At the DD-RSH-CAM with spin-orbit coupling level, MgGaAlO4 [P4122, #91] shows a calculated excess of the smallest direct bandgap over the fundamental bandgap at the DD-RSH-CAM level of 0.00 eV. According to r²SCAN, a MgB9N(10-11) slab [R-3m, #166] has a specific surface energy of 2.8 J m⁻².